{"compound": "Ba2Ga5Al3", "space_group": "Ibam, #72", "method": "r2SCAN meta-GGA", "ratio of absorption cross-section to particle volume for a small sphere suspended in water at wavelengths of 400 to 700 nm [μm²/μm³]": 10, "ratio of absorption cross-section to particle volume for a small sphere suspended in water at wavelengths of 700 to 1350 nm [μm²/μm³]": 4.6}
{"compound": "MnFe3Al2", "space_group": "Cmmm, #65", "method": "r2SCAN meta-GGA", "ratio of absorption cross-section to particle volume for a small sphere suspended in water at wavelengths of 400 to 700 nm [μm²/μm³]": 18, "ratio of absorption cross-section to particle volume for a small sphere suspended in water at wavelengths of 700 to 1350 nm [μm²/μm³]": 4.6}
{"compound": "NaPt3O4", "space_group": "Pm-3n, #223", "method": "r2SCAN meta-GGA", "ratio of absorption cross-section to particle volume for a small sphere suspended in water at wavelengths of 400 to 700 nm [μm²/μm³]": 19, "ratio of absorption cross-section to particle volume for a small sphere suspended in water at wavelengths of 700 to 1350 nm [μm²/μm³]": 15}
{"compound": "Sc6OsTe2", "space_group": "P-62m", "method": "r2SCAN meta-GGA", "ratio of absorption cross-section to particle volume for a small sphere suspended in water at wavelengths of 400 to 700 nm [μm²/μm³]": 18, "ratio of absorption cross-section to particle volume for a small sphere suspended in water at wavelengths of 700 to 1350 nm [μm²/μm³]": 5.7}
{"compound": "CaRhAu", "space_group": "Imma, #74", "method": "r2SCAN meta-GGA", "ratio of absorption cross-section to particle volume for a small sphere suspended in water at wavelengths of 400 to 700 nm [μm²/μm³]": 21, "ratio of absorption cross-section to particle volume for a small sphere suspended in water at wavelengths of 700 to 1350 nm [μm²/μm³]": 4.3}
{"compound": "La3Se2S", "space_group": "Immm, #71", "method": "r²SCAN+rVV10", "ratio of absorption cross-section to particle volume for a small sphere suspended in water at wavelengths of 400 to 700 nm [μm²/μm³]": 39, "ratio of absorption cross-section to particle volume for a small sphere suspended in water at wavelengths of 700 to 1350 nm [μm²/μm³]": 16}
{"compound": "Sr2NiRhGe2", "space_group": "Ibam, #72", "method": "r²SCAN+rVV10", "ratio of absorption cross-section to particle volume for a small sphere suspended in water at wavelengths of 400 to 700 nm [μm²/μm³]": 26, "ratio of absorption cross-section to particle volume for a small sphere suspended in water at wavelengths of 700 to 1350 nm [μm²/μm³]": 7.3}
{"compound": "Y2NbIr3", "space_group": "P63/mmc, #194", "method": "r2SCAN meta-GGA", "ratio of absorption cross-section to particle volume for a small sphere suspended in water at wavelengths of 400 to 700 nm [μm²/μm³]": 12, "ratio of absorption cross-section to particle volume for a small sphere suspended in water at wavelengths of 700 to 1350 nm [μm²/μm³]": 4.9}
{"compound": "Eu3BeO5", "space_group": "Pnma, #62", "method": "r2SCAN meta-GGA", "ratio of absorption cross-section to particle volume for a small sphere suspended in water at wavelengths of 400 to 700 nm [μm²/μm³]": 1.5, "ratio of absorption cross-section to particle volume for a small sphere suspended in water at wavelengths of 700 to 1350 nm [μm²/μm³]": 1.1}
{"compound": "TaNbVMo", "space_group": "Imm2, #44", "method": "r2SCAN meta-GGA", "ratio of absorption cross-section to particle volume for a small sphere suspended in water at wavelengths of 400 to 700 nm [μm²/μm³]": 11, "ratio of absorption cross-section to particle volume for a small sphere suspended in water at wavelengths of 700 to 1350 nm [μm²/μm³]": 3.9}
{"compound": "Ca3Co8B6", "space_group": "Fmmm, #69", "method": "r2SCAN meta-GGA", "ratio of absorption cross-section to particle volume for a small sphere suspended in water at wavelengths of 400 to 700 nm [μm²/μm³]": 18, "ratio of absorption cross-section to particle volume for a small sphere suspended in water at wavelengths of 700 to 1350 nm [μm²/μm³]": 5.8}
{"compound": "TiIr4Zn2Sn", "space_group": "P4/mmm, #123", "method": "r2SCAN meta-GGA", "ratio of absorption cross-section to particle volume for a small sphere suspended in water at wavelengths of 400 to 700 nm [μm²/μm³]": 9.7, "ratio of absorption cross-section to particle volume for a small sphere suspended in water at wavelengths of 700 to 1350 nm [μm²/μm³]": 5.0}
{"compound": "Ba2Pd4SnAs3", "space_group": "P-4m2, #115", "method": "r2SCAN meta-GGA", "ratio of absorption cross-section to particle volume for a small sphere suspended in water at wavelengths of 400 to 700 nm [μm²/μm³]": 28, "ratio of absorption cross-section to particle volume for a small sphere suspended in water at wavelengths of 700 to 1350 nm [μm²/μm³]": 7.4}
{"compound": "Ta6Ga5", "space_group": "P63/mmc, #194", "method": "r2SCAN meta-GGA", "ratio of absorption cross-section to particle volume for a small sphere suspended in water at wavelengths of 400 to 700 nm [μm²/μm³]": 12, "ratio of absorption cross-section to particle volume for a small sphere suspended in water at wavelengths of 700 to 1350 nm [μm²/μm³]": 4.4}
{"compound": "Mg14ZnSi", "space_group": "Amm2, #38", "method": "r2SCAN meta-GGA", "ratio of absorption cross-section to particle volume for a small sphere suspended in water at wavelengths of 400 to 700 nm [μm²/μm³]": 5.6, "ratio of absorption cross-section to particle volume for a small sphere suspended in water at wavelengths of 700 to 1350 nm [μm²/μm³]": 1.4}
{"compound": "SbAs3", "space_group": "Pmmn, #59", "method": "r2SCAN meta-GGA", "ratio of absorption cross-section to particle volume for a small sphere suspended in water at wavelengths of 400 to 700 nm [μm²/μm³]": 6.6, "ratio of absorption cross-section to particle volume for a small sphere suspended in water at wavelengths of 700 to 1350 nm [μm²/μm³]": 2.4}